Calculated properties

Task: estimate the LAK on r²SCAN geometries result for a Zn atom (bonded to 4 O; 3.72 Å from the defect) at an O vacancy holding one H (charge +1; as H on metal; the missing O was bonded to 2 In and 2 Zn; nearest metals In at 2.0 Å, Zn at 2.2 Å, Zn at 2.2 Å, In at 2.6 Å and Zn at 3.2 Å) in InGaZnO4 in the amorphous phase (remark: such values missed their lab check; a learned potential made the glass; the sign means little, as η is near 1).
Answer: quadrupole coupling C_Q of ⁶⁷Zn 16.1 MHz

Q: What does PBEsol give for the band of the Ru-C stretch of CH bonded to two C and Ru (mixed with the skeletal bend at Ru bonded to five C and two O; skeletal bend at CH bonded to two C and Ru; one mode per cell) at the reacting site after the step O-H* + Ru(EtCp)(dmpd) → O-Ru(EtCp)* + Hdmpd (dmpd = 2,4-dimethylpentadienyl) on Q³ α-cristobalite SiO2(101) surface (4.9 SiOH nm⁻²) (A_cell = 1.6 nm²) (remark: such values missed their lab check in r2SCAN+rVV10; the product may have lower forms; less sure, as it couples to atoms that were held)?
A: The harmonic wavenumber is 370 cm-1.

Task: estimate the RPBE-D3//r²SCAN+rVV10 result for S atom adsorbed on the amorphous HfO2 surface at 6.7 OH/nm² (adsorbate loading of 0.84 per nm²) (remark: not checked against measurements; one small patch, and a learned potential made the glass; a bond of the surface opens).
Answer: adsorption energy (negative if bound) -1.93 eV

Task: estimate the harmonic transition-state theory on rev-vdW-DF2 result for the reaction BH3* → BH2* + H* on Rh(111) precovered with 23.8 B per nm² (1.01 nm² cell) (remark: this method missed its lab check on clean surfaces' barriers; the surface itself rearranges; the layer rearranges into a lower form than its reference; an adsorbed state may be short-lived; the layer has a lower arrangement that the search missed; counts from the reactant's rearranged layer; the top may be too high, as its layer is in a higher form than the reactant's).
Answer: log10 of the forward rate constant in s⁻¹ (200 °C) 10.6, log10 of the forward rate constant in s⁻¹ (300 °C) 11.0, log10 of the forward rate constant in s⁻¹ (400 °C) 11.3 and log10 of the backward rate constant in s⁻¹ (300 °C, per site at unit coverages) 11.5

Q: What does RPBE//rev-vdW-DF2 give for H2 adsorbed on Ru(0001) precovered with 2.0 CH2CHCHCH2 per nm² (1.02 nm² cell) (remark: the same calculation in rev-vdW-DF2 missed its lab check on clean surfaces; an adsorbed state may be short-lived; it may split as it lands)?
A: The change in adsorption energy from the clean surface (positive if weaker) is 0.11 eV.

Task: estimate the transition-state theory on r²SCAN+rVV10 result for the reaction Si-H* + MoO2Cl2 → Si-Cl* + MoHO2Cl (ligand's swap with surface hydrogen) on Si(100)-2×1 with both atoms of every dimer capped by a single H (lateral cell area of 1.18 nm²) (remark: not checked against measurements).
Answer: log10 of the rate constant of crossing the barrier in s⁻¹ (from the adsorbed state, 300 °C) 3.5 and log10 of the rate constant of crossing the barrier in s⁻¹ (from the adsorbed state, 400 °C) 4.8